Simulation summary

| Crystal | Space group | Method | Result |
|---|---|---|---|
| Ti3WCo2 | P4/mmm | r²SCAN | sizes of spin moments (with spin-orbit coupling, Co) 1.35 μB; net spin moment (with spin-orbit coupling) 1.36 μB per formula unit |
| hexagonal RbZn3F9 (rubidium zinc fluoride) | P6/mmm, No. 191 | r²SCAN | mean Bader basin volume (Rb) 27.8 Å³; mean Bader basin volume (Zn) 7.4 Å³; mean Bader basin volume (F) 14.4 Å³ |
| orthorhombic ordered LaGa0.25Al0.75 | Pmm2, No. 25 | r²SCAN | nearest neighbours (Ga–Al) 2.63 Å; nearest neighbours (Al–Al) 2.65 Å; nearest neighbours (La–Al) 3.30 Å; nearest neighbours (La–Ga) 3.30 Å |
| Sc3RhAl3Si2 | P-62m | r²SCAN | mean Bader basin volume (Sc) 11.3 Å³; mean Bader basin volume (Rh) 32.9 Å³; mean Bader basin volume (Al) 9.1 Å³; mean Bader basin volume (Si) 29.2 Å³ |
| Ti4GaP | P4/mcc | r²SCAN | interband ε2 (3 eV) 12; interband ε2 (5 eV) 8.6 |
| orthorhombic intermetallic SrScCu10 | Pmmm, No. 47 | r²SCAN | states at the Fermi level per eV per atom of its element (Sr 4d) 0.60; states at the Fermi level per eV per atom of its element (Sc 3d) 1.25; states at the Fermi level per eV per atom of its element (Cu 3d) 0.13 |
| CaPtAl9 | P63/mmc | r²SCAN | unscreened plasma energy of free electrons 4.34 eV; least unscreened plasma energy over polarisations 4.22 eV; lowest plasmon 15.38 eV; plasmonic quality −ε1/ε2 at 633 nm 0.30; sunlight absorbed by an opaque piece 32 %; daylight through a 10 nm film 12 % |
| monoclinic CsV2SbO8 | P21/c, No. 14 | r²SCAN | bulk over shear modulus 1.61; longitudinal sound speed 3.45 km/s; transverse sound speed 2.01 km/s; mean sound speed 2.23 km/s; Debye temperature 261 K; minimum lattice thermal conductivity 0.64 W/(m K) |